Simulation summary

| compound | symmetry | case | method | result |
|---|---|---|---|---|
| scandium tungstate (Sc₂W₃O₁₂) | Ia3̄d | - | r2SCAN meta-GGA | net magnetic moment μ 0.0 μ_B/atom |
| RaCN2 | R-3m | - | HSE06 hybrid DFT | calculated minimum direct energy gap 4.72 eV |
| Mn1 Si1 Te3 | Cc | - | r2SCAN meta-GGA | net magnetic moment μ 0.0 μ_B/atom |
| Hf2 N3 Pb2 Zr1 | I4/mmm | no spin | r2SCAN meta-GGA | volume 17 Å^3/atom |
| Be1 O4 Rh2 | Pnma | - | HSE06 hybrid DFT | calculated bandgap 2.8 eV |
| In8 Ni1 Se7 (112̄0) | R3m | no spin | r2SCAN+rVV10 | specific surface energy 0.5 J/m² |
| MnVO4 | C2/c | - | r2SCAN+U | calculated minimum direct energy gap 1.49 eV |
| ordered Mg₀.₂₅Cd₀.₇₅Te | Amm2 | - | r2SCAN+rVV10 | G 13 GPa; E 36 GPa |
| Ba4 H17 La3 | R3̄ | - | r2SCAN+rVV10 | volume 16 Å^3/atom |
| CoGaAl2 | P42/mnm | - | r2SCAN+rVV10 | net magnetic moment μ 0.0 μ_B/atom |
| Ac4 S4 Se1 Te1 | P2/m | start: r²SCAN | G₀W₀@r2SCAN | minimum direct G0W0 band gap (r2SCAN starting point) 3.61 eV; ΔE_g (direct minus fundamental, G0W0 from r²SCAN) 0.00 eV |
| As2 Ca3 In2 Mg3 Sb1 Si3 Tl1 | P31m | - | r2SCAN meta-GGA | static dielectric constant for point-charge screening 24.0 |